| Compound | Space group | Theory | Mean interlayer distance [Å] |
|---|---|---|---|
| BiSbSeTe2 | C2/m | PBE+D3(BJ) | 9.851 |
| TlGa₃Ge₄Te₄ | Cm | PBE+D3(BJ) | 11.68 |
| BiSbS₃ | Cm | PBE+D3(BJ) | 8.821 |
| Sn₃S₂Se₄ | Cm | PBE+D3(BJ) | 5.942 |